We ran r²SCAN+rVV10 on CoSbSe2S (space group Pnma, No. 62) and found that its calculated electronic band gap is 0.49 eV.
We ran HSE06+D3 on Cu2ZrCl6 (space group P-3, No. 147) and found that its calculated electronic band gap is 3.06 eV.
When Cs2MgMnF6 (space group P4/mmm, No. 123) is calculated with HSE06, the calculated electronic band gap is 6.55 eV.
When NaLuW2O8 (space group P2, No. 3) is calculated with HSE06, the calculated electronic band gap is 4.88 eV.
When LiBe2P2N5 (space group Cmc21, No. 36) is calculated with an optimally tuned hybrid, the calculated electronic band gap is 7.08 eV.
We ran r²SCAN+U on ordered Ba0.75Sr0.25CoO3 (space group Pmm2, No. 25) and found that its calculated electronic band gap is 1.45 eV.
We ran HSE06 on Ca3FeO4 (space group R-3m) and found that its calculated electronic band gap is 3.18 eV.
We ran HSE06 on Cs2NaTlH6 (space group Fm-3m) and found that its calculated electronic band gap is 1.06 eV.
When YCl (space group R-3m) is calculated with PBE, the calculated electronic band gap is 0.00 eV.
When InOF (space group Fddd, No. 70) is calculated with r²SCAN, the calculated electronic band gap is 2.14 eV.
We ran HSE06 on KGaO2 (space group Ima2) and found that its calculated electronic band gap is 4.67 eV.
We ran HSE06 on ordered Rb1.5Na0.5WO4 (space group P-3m1, No. 164) and found that its calculated electronic band gap is 6.39 eV.
When Ag2Se (space group P63/mmc, No. 194) is calculated with PBE, the calculated electronic band gap is 1.98 eV. In experiments on Ag2Se (P212121), the band gap is 0.08 eV (293 K).
We ran r²SCAN on β-CdP2O6 and found that its calculated electronic band gap is 4.57 eV.
We ran r²SCAN on Cs3SrAlSn3 (space group Cmc21, No. 36) and found that its calculated electronic band gap is 1.03 eV.
When Cs3AcI6 (space group R-3c) is calculated with PBE, the calculated electronic band gap is 3.92 eV.
When Mn3Co6Ga2Ge6 (space group R-3m, No. 166) is calculated with r²SCAN, the calculated electronic band gap is 0.00 eV.
We ran r²SCAN+rVV10 on Na5AuAs2 (space group P63/mmc, No. 194) and found that its calculated electronic band gap is 0.58 eV.
We ran PBE on BaThO3 (space group Pnma, No. 62) and found that its calculated electronic band gap is 4.11 eV.
When Ba2LaVO6 (space group Cmc21, No. 36) is calculated with HSE06, the calculated electronic band gap is 4.32 eV.
When GdIn3O6 (space group P-3m1) is calculated with r²SCAN, the calculated electronic band gap is 1.53 eV.
We ran GW (G0W0 from r²SCAN) on BOF (space group Pca21, No. 29) (start: r²SCAN) and found that its calculated electronic band gap is 13.46 eV.
When YCd4O(BO3)3 (space group Cm, No. 8) is calculated with HSE06, the calculated electronic band gap is 3.74 eV.
We ran HSE06 on RbSb (space group P3121, No. 152) and found that its calculated electronic band gap is 1.40 eV. Measurements on RbSb (P212121) find a band gap of 0.88 eV.